Simulation summary

At the DFT (r2SCAN) level, CoCu2Al3 (space group P4/mmm) shows a worst-axis resistivity scaling figure of merit ρ0 × λ of 19.6 ×10⁻¹⁶ Ω m² and a transport spin polarisation of 29 %.

According to r²SCAN+rVV10, CoNiTe4 (space group C2/m, no. 12) has a Fermi-level DOS projected onto Ni 3d orbitals (per eV per Ni atom) of 0.24, a Fermi-level DOS projected onto Co 3d orbitals (per eV per Co atom) of 0.30, a Fermi-level DOS projected onto Te 5s orbitals (per eV per Te atom) of 0.013 and a Fermi-level DOS projected onto Te 5p orbitals (per eV per Te atom) of 0.36.

According to DFT (r2SCAN), LiHfO(PO4) (space group C2/c) has a m*_DOS (electrons) of 1.7 m0, a NC (300 K) of 5.6e+19 per cm³, a ΔE to next CB of 0.24 eV, a hole effective mass of 0.83 m0, a density-of-states mass md* for holes of 8.8 m0 and a Nv at 300 K of 6.6e+20 per cm³.

According to r²SCAN shifted to the HSE06 gap, CsK3Sn2Zn2 (space group Pm, no. 6) has a long-wavelength limit of the optical refractive index n∞ of 3.11, an electronic part of the relative permittivity (εel) of 9.66, a n at 589 nm of 4.05, a Δn(λ → ∞) of 0.643, a birefringence at a wavelength of 589 nm of 1.528 and a direct optical absorption onset E_onset at 1 μm⁻¹ of 0.90 eV.